SCAN+rVV10 gives MoO3 (molybdenum oxide) (space group P6/mmm) a DOS within ~0.2 eV of EF of 0.149 states/eV per atom.

r²SCAN gives stannite CdCu2GeTe4 (shear strain of +4.5% between the [110] and [001] directions) a ΔE vs. the undeformed cell of 5.503 meV atom⁻¹ and a shear stress of 1.355 GPa.

r²SCAN predicts that the Mn-Li-Au compound Mn2Li3Au3 (space group Pmmm) (remark: not the ground state) has a K0 of 63 GPa.

LDA gives the Pt-Zn compound PtZn8 (space group I4/mmm) a DOS within ~0.2 eV of EF of 0.264 states/eV per atom.

TASK predicts that CdGeO6Te (space group P312) has a CBM effective mass of 0.34 m_0.

PET-MAD-S 1.6 (machine-learned potential) predicts that As2B5P3 (space group C2) has a mean atomic volume of 12 Å^3/atom.

PBEsol gives BaAgAlF6 (barium silver aluminum fluoride) (space group P312) (at 3 GPa) an absorption edge at α = 10 μm⁻¹ of 6.325 eV, a R(589 nm) of 4.706 %, a refractive index at 589 nm of 1.554, an extinction coefficient at 589 nm of 0.000, a refractive index at 193 nm of 1.891 and an extinction coefficient at 193 nm of 0.206.

r²SCAN gives LuMg2O6Sb (space group R3) a computed lowest direct band-gap energy E_dir of 4.175 eV.